{"formula": "MoFe₇", "sg": "P6̄m2", "xc": "GGA-PBEsol", "incompressibility [GPa]": 272}
{"formula": "Y₂AuCu", "sg": "Fm3̄m", "xc": "GGA-PBEsol", "incompressibility [GPa]": 89}
{"formula": "Eu₂CN₂Cl₂", "sg": "C2/m", "xc": "MACE-MPA-0 (machine-learned potential)", "incompressibility [GPa]": 41}
{"formula": "AuInSn", "sg": "R3m", "xc": "SevenNet-0 (machine-learned potential)", "incompressibility [GPa]": 44}
{"formula": "Sc₂CdGa₂", "sg": "P4/mbm", "xc": "SevenNet-l3i5 (machine-learned potential)", "incompressibility [GPa]": 79}
{"formula": "Sc5AsO4", "sg": "Immm", "xc": "r²SCAN", "incompressibility [GPa]": 145}
{"formula": "TaZr₂C", "sg": "Cmmm", "case": "keeping the TaTi₂C lattice", "xc": "GGA-PBEsol", "incompressibility [GPa]": 285}
{"formula": "Cu₆BiSn", "sg": "P6̄m2", "xc": "r²SCAN", "incompressibility [GPa]": 102}
{"formula": "ZrRhGa", "sg": "P-62m", "xc": "GGA-PBEsol", "incompressibility [GPa]": 162}
{"formula": "Ta₂NbMo₅", "sg": "I4/mmm", "xc": "HSE", "incompressibility [GPa]": 257}
{"formula": "ordered TiCuGe₀.₅Si₀.₅Sb", "sg": "P4̄m2", "case": "keeping the Zr₂Cu₂GeSiSb₂ lattice", "xc": "GGA-PBEsol", "incompressibility [GPa]": 73}
{"formula": "RhTeBr", "sg": "P3m1", "xc": "rev-vdW-DF2", "incompressibility [GPa]": 33}